Simulation summary

We ran r2SCAN+D3(BJ) on AuSn<sub>2</sub>Sb<sub>3</sub> (Cm, monoclinic) (ordered, space group Cm) (remark: doubtful: it includes the strain energy of another functional's geometry) and found that its E − E(Cc ordering) is 17.11 meV per atom.

We ran HSE06 on MgZn<sub>2</sub>Te<sub>3</sub> (Imm2, orthorhombic) and found that its E − E(Cc ordering) is 0.178 meV per atom.

We ran LDA on CuInSeS (Cc) (P1 order with 67% unlike pairs) (remark: doubtful: it includes the strain energy of another functional's geometry) and found that its E − E(Cc ordering) is 0.061 meV per atom.

When Zn<sub>2</sub>SnAs<sub>3</sub> (Cm, monoclinic) (ordered, space group Cm) is calculated with LDA (remark: doubtful: it includes the strain energy of another functional's geometry), the E − E(Cc ordering) is 10.32 meV per atom.

We ran HSE06 on CdGePAs (C2, monoclinic) and found that its E − E(Cc ordering) is 3.307 meV per atom.

When Mg<sub>3</sub>S<sub>2</sub>Se (Cm, monoclinic) is calculated with WC (remark: doubtful: it includes the strain energy of another functional's geometry), the E − E(Cc ordering) is 2.536 meV per atom.

When AlGaSSe<sub>2</sub> (Cm, monoclinic) (Cm ordering, 71% unlike pairs) is calculated with WC (remark: doubtful: it includes the strain energy of another functional's geometry), the E − E(Cc ordering) is -0.140 meV per atom.